Calculated properties

Calculations on the (11-20) surface of ilmenite-type ZnSiO3 (R-3) (9.5 Å film) with GGA-PBEsol yield an electron affinity of 4.24 eV.

With HSE06, we obtain for P substituting for O (next to 3 Li and 3 Nb) in Li3NbO4 (I-43m) (1 in 16) a lattice constant a of 8.578 Å, a mean distance from the doped site to its 6 nearest neighbours of 2.441 Å and a change in volume per atom of 7.069 %.